Computed values

compound & space group & system & method & remark & result \\
\hline
CoAl & Pm-3m & randomly placed Co vacancies, 2.8 per 100 lattice sites, or 6% of the Co sites & r2SCAN on PBEsol geometries & - & Fermi-level DOS per atom 0.27 states/(eV atom) \\
IrSi & Pnma & free-standing 0.42 nm diameter [001] nanowire, 6 atoms per repeat, as Ir3Si3 & r²SCAN & partly reconstructed from the ideal cut; magnetic here, unlike the bulk, perhaps spuriously & broadened density of states at the Fermi level (E_F in the band gap) 0.0043 states/(eV atom) \\
TaN & P-6m2 & freestanding 0.43-nm-thick (0001)-oriented thin film, 3 atomic planes, top and bottom surfaces terminated by tantalum & PBEsol + non-self-consistent spin-orbit coupling on rescaled r2SCAN geometries & functionals differ widely on its moments & Fermi-level DOS per atom 1.19 states/(eV atom) \\
Ir & Fm-3m & freestanding 0.67-nm-thick (111)-oriented thin film, thickness: 3 atomic layers, adsorbate: F (ordered, top side only), coverage: 7.8 atoms/nm² & RPBE on rescaled r2SCAN geometries & - & density of states at the Fermi energy per conductor atom 1.13 states/(eV atom) \\
AuAl2 & Fm-3m & randomly distributed Au vacancies, 17% of Au sites, equivalent to 5.8 per 100 total lattice sites & GGA-PBEsol & many defects may have changed form on relaxing & Fermi-level DOS per atom 0.31 states/(eV atom) \\
Al & Fm-3m & free-standing [110] nanowire (d = 0.66 nm), 6 atoms per unit cell & PBEsol on rescaled r2SCAN geometries & - & Fermi-level DOS per atom 0.626 states/(eV atom) \\
CuAl & C2/m & random substitution of copper by aluminum, 12% of Cu sites, equivalent to 6.0 per 100 total lattice sites & r2SCAN on PBEsol geometries & - & Fermi-level DOS per atom 0.22 states/(eV atom) \\
Mo & Im-3m & free-standing [100] nanowire (d = 1.26 nm), 25 atoms per unit cell & RPBE on rescaled r2SCAN geometries & - & Fermi-level DOS per atom 1.12 states/(eV atom) \\
TiAl & P4/mmm & freestanding 0.23-nm-thick (111)-oriented thin film, hkl in the 4-atom cell basis, number of atomic layers = 1 & RPBE on rescaled r2SCAN geometries & - & Fermi-level DOS per atom 1.16 states/(eV atom) \\
TiSi & Pnma & free-standing 0.56 nm diameter [010] nanowire, 6 atoms per repeat, as Ti3Si3 & RPBE on rescaled r2SCAN geometries & - & Fermi-level DOS per atom 0.627 states/(eV atom) \\
Rh & Fm-3m & freestanding 0.27-nm-thick (110)-oriented thin film, 2 monolayers & PBEsol on rescaled r2SCAN geometries & - & Fermi-level DOS per atom 1.27 states/(eV atom) \\
Pt2Si & I4/mmm & random substitution of platinum by silicon, 9% of Pt sites, equivalent to 6.1 per 100 total lattice sites & GGA-PBEsol & even the perfect host changes shape in PBEsol, so it may not keep this structure; many defects may have changed form on relaxing; a cell changed shape, which a film might not allow & Fermi-level DOS per atom 0.35 states/(eV atom) \\
ZrN & Fm-3m & free-standing [111] nanowire (d = 0.62 nm), Zr10N10 per period, 20 atoms in total & r²SCAN & magnetic here, unlike the bulk, perhaps spuriously & broadened density of states at the Fermi level (E_F in the band gap) 0.0192 states/(eV atom) \\
NiSi2 & Fm-3m & free-standing 2.87 nm thick (100) film, 21 atomic layers, both faces Si-terminated & r²SCAN & - & Fermi-level DOS per atom 0.278 states/(eV atom) \\
NiAl & Pm-3m & free-standing 0.72 nm thick (100) film, 5 atomic layers, both faces Al-terminated & r²SCAN & a slightly lower magnetic state may exist & Fermi-level DOS per atom 0.593 states/(eV atom) \\
Mo3Al & Pm-3n & randomly distributed Mo vacancies, 16% of Mo sites, equivalent to 12.0 per 100 total lattice sites & r2SCAN on PBEsol geometries & - & Fermi-level DOS per atom 0.62 states/(eV atom) \\
WSi2 & I4/mmm & freestanding 0.68-nm-thick (110)-oriented thin film, thickness: 3 atomic layers, adsorbate: N (ordered, top side only), coverage: 5.6 atoms/nm² & PBEsol + non-self-consistent spin-orbit coupling on rescaled r2SCAN geometries & - & density of states at the Fermi energy per conductor atom 0.732 states/(eV atom) \\
Mo5Si3 & I4/mcm & random substitution of molybdenum by silicon, 10% of Mo sites, equivalent to 6.2 per 100 total lattice sites & GGA-PBEsol & - & Fermi-level DOS per atom 0.60 states/(eV atom) \\
Ru2Al3 & I4/mmm & randomly distributed Al vacancies, 5% of Al sites, equivalent to 3.0 per 100 total lattice sites & LDA on PBEsol geometries & - & Fermi-level DOS per atom 0.41 states/(eV atom) \\
W5Si3 & I4/mcm & randomly distributed W vacancies, 10% of W sites, equivalent to 6.2 per 100 total lattice sites & GGA-PBEsol & - & Fermi-level DOS per atom 0.49 states/(eV atom) \\
Ta2N & P-3m1 & random substitution of nitrogen by sulfur, 9% of N sites, equivalent to 3.0 per 100 total lattice sites & r2SCAN on PBEsol geometries & - & Fermi-level DOS per atom 0.39 states/(eV atom) \\
Al3Sc & Pm-3m & free-standing 1.02 nm thick (100) film, 5 atomic layers, both faces Al-terminated, with 6 H atoms/nm² adsorbed in an ordered layer on the top face & RPBE on rescaled r2SCAN geometries & - & density of states at the Fermi energy per conductor atom 0.496 states/(eV atom) \\
YAl & Cmcm & atomic site-swapping disorder, long-range atomic order 0.00, ordered limit 1, random limit 0 & GGA-PBEsol & even the perfect host changes shape in PBEsol, so it may not keep this structure; the lattice partly rebuilt itself on relaxing; a cell changed shape, which a film might not allow & Fermi-level DOS per atom 0.85 states/(eV atom); energy per atom relative to the perfect crystal 0.128 eV per atom \\
Ag & Fm-3m & free-standing 1.42 nm thick (111) film, 6 atomic layers & PBEsol on rescaled r2SCAN geometries & - & Fermi-level DOS per atom 0.278 states/(eV atom) \\